* orthorhombic Br₅RbSTaTl in #44: HSE06 hybrid DFT (remark: doubtful: it includes the strain energy of another functional's geometry) ΔH_mix relative to Tl₂TaSBr₅ (I4mm) and Rb₂TaSBr₅ (I4mm) 0.278 meV per atom